DFT results

Q: What does HSE06 give for silver aluminum sulfide (AgAlS2) (space group C2/c, monoclinic) (remark: doubtful: it relaxed to a cell whose proportions differ from the given one's by over 8%; without LO-TO splitting)?
A: The highest-frequency Γ mode without LO–TO splitting is 510 cm^-1.

Q: What does GGA-PBEsol give for AlNiCu2 (space group Pmm2) (remark: without LO-TO splitting)?
A: The highest-frequency Γ mode without LO–TO splitting is 322 cm^-1.